Simulation summary

HSE predicts that the Vac_{O}–Zr_{Hf} center in monoclinic hafnium oxide in P21/c has a binding energy E_b (energy released on pairing) for Zr_{Hf}⁰ + Vac_{O}⁺² ⇌ (Zr_{Hf}–Vac_{O})⁺² of 0.03 eV, a binding energy E_b (energy released on pairing) for Zr_{Hf}⁰ + Vac_{O}⁺¹ ⇌ (Zr_{Hf}–Vac_{O})⁺¹ of 0.07 eV, a binding energy E_b (energy released on pairing) for Zr_{Hf}⁰ + Vac_{O}⁰ ⇌ (Zr_{Hf}–Vac_{O})⁰ of 0.07 eV, a binding energy E_b (energy released on pairing) for Zr_{Hf}⁰ + Vac_{O}⁻¹ ⇌ (Zr_{Hf}–Vac_{O})⁻¹ of 0.24 eV and a binding energy E_b (energy released on pairing) for Zr_{Hf}⁻¹ + Vac_{O}⁻¹ ⇌ (Zr_{Hf}–Vac_{O})⁻² of 0.24 eV.